Simulation summary

Q: What does DFT-PBEsol give for a 2D sheet of BiInSb4Te9 (+0.8% biaxial strain in its plane)?
A: The avg. NN distance rNN is 2.993 angstrom, the out-of-plane distance between the outermost atoms is 7.335 angstrom, the shortest bond length from Sb to its first coordination sphere is 2.932 angstrom and the first-shell Sb bond distance (max.) is 3.176 angstrom.

Task: estimate the DFT (LDA) result for CaTiO3 (P4mm) (on the lattice of PbTiO3).
Answer: avg. NN distance rNN 1.975 angstrom and average distance from the Ca site to its 8 nearest neighbors 2.587 angstrom

Q: What does DFT-PBEsol give for ScGa3O6 (P-3m1) (on the lattice of ScIn3O6)?
A: The avg. NN distance rNN is 2.091 angstrom and the mean first-shell distance ⟨R⟩ for the Ga site is 2.120 angstrom.

Q: What does rev-vdW-DF2 give for SnCdO2 (Cm) (-1.5% biaxial strain in the (010) plane, other dimensions held)?
A: The avg. NN distance rNN is 2.243 angstrom, the shortest bond length from Sn to its first coordination sphere is 2.166 angstrom and the first-shell Sn bond distance (max.) is 2.622 angstrom.

Task: estimate the DFT-PBEsol result for MnCoGe (P6_3/mmc) (+2% biaxial strain in the (0001) plane, other dimensions held).
Answer: avg. NN distance rNN 2.416 angstrom, shortest bond length from Co to its first coordination sphere 2.369 angstrom and first-shell Co bond distance (max.) 2.681 angstrom

Q: What does DFT (LDA) give for MgNiS2 (Fd-3m) (on the lattice of MnNiS2)?
A: The avg. NN distance rNN is 2.315 angstrom and the average distance from the Mg site to its 6 nearest neighbors is 2.452 angstrom.

Q: What does DFT-r2SCAN give for CdP2 (I4_122) (+3% shear strain between [110] and [001])?
A: The avg. NN distance rNN is 2.337 angstrom, the shortest bond length from Cd to its first coordination sphere is 2.599 angstrom and the first-shell Cd bond distance (max.) is 2.671 angstrom.

Task: estimate the DFT-PBE result for a 2D sheet of Bi2Ga2SeTe2S3.
Answer: avg. NN distance rNN 2.643 angstrom, out-of-plane distance between the outermost atoms 7.050 angstrom, unit-cell parameter a 3.877 angstrom, b-axis length 7.123 angstrom and mean first-shell distance ⟨R⟩ for the Ga site 2.673 angstrom

Task: estimate the DFT-PBEsol result for Cs3Rb2Br2I3 (I4/mmm) (+2.4% uniaxial strain along [001], other dimensions held).
Answer: avg. NN distance rNN 3.640 angstrom, shortest bond length from Rb to its first coordination sphere 3.596 angstrom and first-shell Rb bond distance (max.) 3.901 angstrom

Q: What does DFT-PBE give for TaVS5 (Pm) (on the lattice of TaNbS5)?
A: The avg. NN distance rNN is 2.316 angstrom and the average distance from the V site to its 6 nearest neighbors is 2.405 angstrom.

Task: estimate the DFT-PBE result for cubic CsPbBr3 (+1.5% shear strain between [001] and [110]).
Answer: avg. NN distance rNN 3.250 angstrom, shortest bond length from Cs to its first coordination sphere 4.228 angstrom and first-shell Cs bond distance (max.) 4.273 angstrom

Task: estimate the DFT-PBE result for InAlN2 (P3m1) (+1.5% biaxial strain in the (0001) plane, other dimensions held).
Answer: avg. NN distance rNN 1.984 angstrom, shortest bond length from N to its first coordination sphere 1.887 angstrom and first-shell N bond distance (max.) 2.219 angstrom